DFT results

Compound; Symmetry; Functional; Remark; Magnetic moment [μ_B/atom]
Cu₂CdSnSeS₃; Cm, no. 8; HSEsol; -; 0.00
DyZr₂; Cmcm, no. 63; r2SCAN; 4f moments left out; 0.00